First-principles data

Rh4NiY2As3 (space group P-4m2) by r2SCAN → distance between the nearest rhodium and arsenic atoms 2.35 angstrom, distance between the nearest nickel and rhodium atoms 2.42 angstrom, distance between the nearest yttrium and rhodium atoms 3.13 angstrom
Ni9FeTa2 (space group P4/mmm) by r2SCAN → bulk resistivity times mean free path along the axis where the product is largest 33.0 ×10⁻¹⁶ Ω m², spin polarization of the current -3 %